First-principles data

r2SCAN+U+rVV10 predicts that VSe2F5 (P-1) has an E above hull of 81 meV per atom and a mass per unit volume of 4.00 g/cm3.
r2SCAN predicts that Pu3Si2 (P21/c) (remark: One compound that might be among its lowest competing phases, Pu5Si4 (structure by analogy, space group P4_12_12, with 36 atoms in its primitive cell), went uncalculated, so the energy above the hull may be too low) has an E above hull of 43 meV per atom.